DFT results

- Ta2Nb4CN5 (space group C2/m), neutral C-on-N antisite (next to 5 Nb and 1 Ta), 36-atom cell: optB88-vdW near-Fermi-level density of states (DOS, window half-width ≈ 0.4 eV) 0.308 states/eV per atom
- GaB3N3P (space group No. 156), (11-20) surface, 5.8 Å slab: r2SCAN meta-GGA theoretical energy gap 1.23 eV
- CuKCsBrCl6 (space group No. 119): TM electron band mass 0.29 m0
- Zn3HgS3Se (space group No. 160): r²SCAN+SOC harmonic average of the effective mass of holes over crystal directions 0.376 m0
- LaSrSi3 (space group No. 63), point defect La_Sr^0, 30-atom supercell, elemental reference states: HSE06 hybrid DFT (remark: doubtful: it includes the strain energy of another functional's geometry) defect formation energy -0.71 eV
- In5ZnRh2 (space group No. 84), (001) surface, 7.1 Å slab: HSE03 near-Fermi-level density of states (DOS, window half-width ≈ 0.2 eV) 0.414 states/eV per atom
- Ni8Pt2Fe5Mn (space group No. 1): HSE06 hybrid DFT (remark: doubtful: it includes the strain energy of another functional's geometry) mixing enthalpy with respect to C2/m Fe3PtNi4 and C2/m Mn3PtNi4 16.11 meV per atom
- InAg2Sr5 (space group No. 69), point defect In_Ag^0 (site 2 of 2), 32-atom supercell, elemental reference states: HSE06 hybrid DFT (remark: doubtful: it includes the strain energy of another functional's geometry) defect formation energy -0.25 eV